r²SCAN+rVV10 with HSE06 band edges run on rhombohedral Sb2Te3 (space group R-3m), K on Sb's site, with the pure elements as reservoirs (remark: an unsure finite-size correction; not checked against measurements) finished: formation energy with Fermi level in mid gap = -1.58 eV, most stable charge with Fermi level in mid gap = -2 e
HSE06 hybrid DFT run on MgZn3Se4 (space group P-43m), In on Zn's site, an ordered alloy, with the pure elements as reservoirs (remark: not checked against measurements) finished: formation energy with Fermi level in mid gap = 0.44 eV, most stable charge with Fermi level in mid gap = 1 e, formation energy with Fermi level at valence band top (charge +1) = -0.88 eV
HSE06 hybrid DFT run on HZO (space group Cmmm), Ar in an interstitial position, μ_i = μ_i(pure element) for every species (remark: a lower state may be missing; not checked against measurements) finished: formation energy with Fermi level in mid gap = 6.50 eV, most stable charge with Fermi level in mid gap = 0.00 e, formation energy with Fermi level at valence band top (charge 0) = 6.50 eV
r²SCAN with HSE06 band edges run on HfSiO4 (space group I41/amd), vanadium (V, which isn't a vacancy) on Si's site, with the pure elements as reservoirs (remark: not checked against measurements) finished: formation energy with Fermi level in mid gap = 2.28 eV, most stable charge with Fermi level in mid gap = 0.00 e
r²SCAN+rVV10 with HSE06 band edges run on GaAlSb2 (space group P-4m2), substitutional P impurity at the Al site, ordered alloy, chemical potentials referenced to the elemental phases (remark: not checked against measurements) finished: formation energy with Fermi level in mid gap = 2.11 eV, most stable charge with Fermi level in mid gap = 1 e
HSE06 hybrid DFT run on cuprite (cuprous oxide), Mn in an interstitial position, μ_i = μ_i(pure element) for every species (remark: a lower state may be missing; the guest may have taken a host atom's site; a hybrid suits this metal reservoir poorly; not checked against measurements) finished: formation energy with Fermi level in mid gap = 1.35 eV, most stable charge with Fermi level in mid gap = 1 e, formation energy with Fermi level at valence band top (charge +1) = 0.34 eV, formation energy with Fermi level at valence band top (charge 0) = 1.98 eV
rev-vdW-DF2 with HSE06 band edges run on rhombohedral bismuth selenide, substitutional Pd impurity at the Bi site, μ_i = μ_i(pure element) for every species (remark: not checked against measurements) finished: formation energy with Fermi level in mid gap = 1.28 eV, most stable charge with Fermi level in mid gap = 1 e
r²SCAN+rVV10 with HSE06 band edges run on wurtzite cadmium sulfide, Li in an interstitial position, μ_i = μ_i(pure element) for every species (remark: a lower state may be missing; not checked against measurements) finished: formation energy with Fermi level in mid gap = -1.56 eV, most stable charge with Fermi level in mid gap = 1 e
rev-vdW-DF2 with HSE06 band edges run on MgZn7Se8 (space group F-43m), substitutional Ba impurity at the Zn site, ordered alloy, 4b site with 4 Se nearest neighbors at an average distance of 2.47 Å, chemical potentials set to those of the pure elements (remark: not converged with the cell's size; not checked against measurements) finished: formation energy with Fermi level in mid gap = -0.73 eV, most stable charge with Fermi level in mid gap = 0.00 e
r²SCAN with HSE06 band edges run on rhombohedral BaTiO3 (space group R3m), interstitial Ru, with the pure elements as reservoirs (remark: a lower state may be missing; not checked against measurements) finished: formation energy with Fermi level in mid gap = 4.38 eV, most stable charge with Fermi level in mid gap = 3 e
r²SCAN with HSE06 band edges + a polaron self-interaction correction run on zinc-blende ZnS (space group F-43m), As in an interstitial position, μ_i = μ_i(pure element) for every species (remark: a lower state may be missing; not checked against measurements) finished: formation energy with Fermi level in mid gap = 4.26 eV, most stable charge with Fermi level in mid gap = 0.00 e
HSE06 hybrid DFT run on Ge4Se3S (space group P-1), P in an interstitial position, ordered alloy, chemical potentials referenced to the elemental phases (remark: a lower state may be missing; not checked against measurements) finished: formation energy with Fermi level in mid gap = 1.11 eV, most stable charge with Fermi level in mid gap = -1 e, formation energy with Fermi level at valence band top (charge +3) = 1.13 eV, formation energy with Fermi level at valence band top (charge +1) = 1.46 eV, formation energy with Fermi level at valence band top (charge -1) = 1.84 eV